DFT results

[PBEsol] Nb3MoRu2 [Cmmm], +0.75% biaxial strain in the (001) plane: average volume per atom = 15.8 Å3/atom
[PET-OMat-S (machine-learned potential)] MoPt3 [Pm-3m], on the lattice of CrPt3: lowest zone-center optical phonon frequency (negative if imaginary) = 104.8 cm-1
[WC] Mo2GeSi3 [Amm2]: formation energy from the elements = -0.46 eV per atom
[LDA] Bi2Te3 [R3m] (remark: doubtful: it includes the strain energy of another functional's geometry): formation energy from the elements = -0.18 eV per atom [lab value: Bi2Te3 (R-3m): formation enthalpy = -77.4 kJ/mol (298 K)]
[LDA] L10 MnPd [P4/mmm], +0.5% biaxial strain in the (001) plane: computed energy band gap = 0.00 eV
[HSE06] ZrNbSn2Sb2 [P4mm]: density of states within about 0.2 eV of the Fermi energy = 0.246 states/eV per atom, Hill-averaged shear modulus GH = 70.52 GPa, VRH Young's modulus = 173.8 GPa, elastic constant C11 = 186.4 GPa, elastic constant C12 = 85.95 GPa, elastic constant C13 = 48.01 GPa
[r2SCAN] Ta2W2Mo [I4mm], +2% uniaxial strain along [100]: average volume per atom = 16.7 Å3/atom
[HSE06] Cs2MgI2Br2 [I4/mmm]: computed energy band gap = 4.11 eV
[r2SCAN+SOC] In2Ga2N3As [Pm]: density of states within about 0.4 eV of the Fermi energy = 0.100 states/eV per atom
[HSE06] GaAl3As2PSb [Pm], -1% biaxial strain in the (001) plane: lowest zone-center optical phonon frequency (negative if imaginary) = 57.94 cm-1
[PET-OMat-S (machine-learned potential)] Y3Zn [P4/mmm]: elastic constant C44 = 31.98 GPa, Poisson's ratio (Voigt–Reuss–Hill average) = 0.262, polycrystalline P-wave velocity = 3.917 km s⁻¹, aggregate shear-wave velocity VS = 2.224 km s⁻¹, Debye temperature from elastic wave velocities = 242.7 K
[LC-ωPBE] zinc-blende SiGe [F-43m], +3.6% biaxial strain in the (111) plane: computed minimum direct energy gap = 6.731 eV, energy difference ΔE with respect to the unstrained lattice = 39.48 meV atom⁻¹, average in-plane normal stress (+ tensile, − compressive) = 8.544 GPa